At the PBEsol on HSE06 geometries level, the Cr_Si defect in 3C-SiC (3C polytype, charge 0, spin 1, about Td symmetry, nucleus: C with 4 Si at 1.89 Å, 3.62 Å from the atom with the most spin, mean of 12 alike) shows an isotropic HFCC for ¹³C of 0.20 MHz, an axial component b of the carbon-13 hyperfine tensor (A∥ = a + 2b) of 0.47 MHz and a Voronoi spin population of the atom of 0.001 electrons.
According to DD-PBE0 on HSE06 geometries, a nearest-neighbor Be_C–Be_C pair in C (Fd-3m) (charge 0, spin 1, about C3v symmetry, nucleus: C with 4 C at 1.51 to 1.55 Å, 1.51 Å from the atom with the most spin, mean of 3 alike) has an isotropic HFCC for ¹³C of -5.07 MHz, an axial component b of the carbon-13 hyperfine tensor (A∥ = a + 2b) of 0.73 MHz and a Voronoi spin population of the atom of 0.001 electrons.